First-principles data

Free holes in La₂TiO₅ in Pnma was studied in HSE06+SOC, where its peak τ-scaled power factor σS²/τ at room temperature equals 14 ×10¹⁰ W/(m K² s), its peak τ-scaled power factor σS²/τ at 600 K equals 16 ×10¹⁰ W/(m K² s) and its peak τ-scaled power factor σS²/τ at 900 K equals 16 ×10¹⁰ W/(m K² s).